Calculated properties

| crystal | space group | system | functional | result |
|---|---|---|---|---|
| D022 VPd₃ | - | (001) in-plane biaxial strain of -1% | PBEsol+DMFT | largest lasting moment of a d shell in the paramagnet 1.037 μB; largest instantaneous moment of a d shell 2.198 μB; mass enhancement of the quasiparticles 1.794 |
| Li₃LuSc₂Te₆ | P-31m | - | r2SCAN | volume 26.6 Å³ per atom |
| Cd₂SiO₄ (cadmium orthosilicate) | I-42d | - | r2SCAN | calculated band gap 2.12 eV |
| ThSi2-type yttrium disilicide | - | (110) in-plane biaxial strain of +1.5% | PET-OMat-S (machine-learned potential) | energy relative to the unstrained cell 4.231 meV/atom; mean in-plane stress, positive in tension 2.311 GPa |